PBEsol at r2SCAN's lattice gives Ca on Al's site next to interstitial H in wurtzite AlN (space group P63mc) (charge 0, Cs symmetry) a length of the defect's H-N bond of 1.039 angstrom and a d(H···N) from the defect H to the closest acceptor it faces of 2.098 angstrom.